Computed values

With PBEsol+D3(BJ), we obtain for C2H5NO2 (space group P1) (at 4 GPa) (remark: doubtful: it includes the strain energy of another functional's geometry) an enthalpy with the P31 phase taken as zero of -2.02 meV atom⁻¹.